DFT results

## 3-hexyne adsorbed on dried amorphous SiO2, with strained, exposed Si and 1.4 free OH per nm², not dissociated, surface concentration 0.69E14 cm-2
RPBE-D3//r²SCAN+rVV10 results
remark: the same calculation in r2SCAN+rVV10 missed its lab check; one small patch, and a learned potential made the glass; the surface is metastable, as it has a lower form; at best metastable, as a reacted form is lower in r2SCAN+rVV10
adsorption energy (negative if bound): -0.79 eV

## wurtzite GaN alloyed with Zn and Nb at 8.33% and 4.17% of the cation sites, respectively, cell and ions relaxed to zero stress, single Ga42Zn4Nb2N48 SQS cell
r2SCAN results
remark: not checked against measurements
a-axis lattice constant: 3.202 angstrom
unit-cell dimension along the c axis: 5.202 angstrom

## clean Ge(001)-(2×1), reaction SiH4(g) → SiH3* + H* (dissociative adsorption; SiH3 goes to the Sn atom and H to the Ge atom) at the two atoms of one dimer (bare Ge and bare Sn), 2.56 nm² slab cell
RPBE//r²SCAN+rVV10 results
remark: r2SCAN+rVV10 missed its lab check on barriers; the saddle covers only part of the step
barrier height referenced to the adsorbed state: 0.57 eV
ΔETS with reactants at infinite separation as reference: 0.66 eV

## originally bare AlN(10-10) in which 1.1 N per nm² were replaced by 3 Br apiece, removal of one surface atom as AlBr3(g), lateral cell area of 0.93 nm²
RPBE//r²SCAN+rVV10 results
remark: not checked against measurements; an upper bound
energy of removal at the most favourable site found, using surface ligands where any are needed: 4.98 eV